{"compound": "PdNi5Al6", "space_group": "C2/m", "system": "-0.75% biaxial strain in the (010) plane", "method": "GGA-PBEsol", "first-shell Ni bond distance (max.) [Å]": 2.528, "perpendicular strain ε⊥ along the (010) normal [%]": 1.130}
{"compound": "HfSeTe", "system": "sheet, +1.5% biaxial strain in its plane", "method": "WC", "electron work function [eV]": 4.77}